Simulation summary

amorphous phase of InGaZnO4 (3 K/ps quench), O atom (bonded to 1 In, 1 Ga and 1 Zn; 3.38 Å from the defect) at interstitial H (charge +1; as a hydroxyl; nearest metals Zn at 2.5 Å, Zn at 2.6 Å, In at 2.7 Å, Zn at 2.9 Å and Zn at 3.0 Å)
functional: HSE06 on r2SCAN geometries
remark: such values missed their lab check; a learned potential made the glass
¹⁷O QCC (C_Q): 3.47 MHz